Computed values

DFT-HSE06 predicts that Co on Al's site in alpha-Al2O3 (space group R-3c) (charge -2, spin 1, about C3 symmetry, nucleus: Al with 6 O at 1.77 to 2.02 Å, 3.18 Å from the atom with the most spin, mean of 3 alike) has a quadrupole coupling eQVzz/h of ²⁷Al of -6.26 MHz, a field-gradient asymmetry η of 0.45 and a net spin on the atom (in its Voronoi cell) of 0.000 electrons.
PBEsol on HSE06 geometries gives a Be–vacancy defect pair (Be_Al–V_Al) in aluminium nitride (charge -1, spin 3/2, about Cs symmetry, nucleus: Al with 4 N at 1.87 to 1.91 Å, 3.67 Å from the atom with the most spin, mean of 2 alike) (remark: a state with opposed spins is lower; the ground state is unsure) a quadrupole coupling eQVzz/h of ²⁷Al of 4.48 MHz and a net spin on the atom (in its Voronoi cell) of 0.003 electrons.